W₂CuGa₄Al [P-4m2]
functional: revTPSS
formation enthalpy: -0.10 eV per atom

NaCu₂VO₄ [I-42m], temperature: 600, bands: hse06, carriers: holes, doping: 19
functional: r²SCAN's bands fitted to HSE06's (with spin-orbit coupling)
electronic band gap used (HSE06 hybrid functional, spin-orbit effects included): 2.25 eV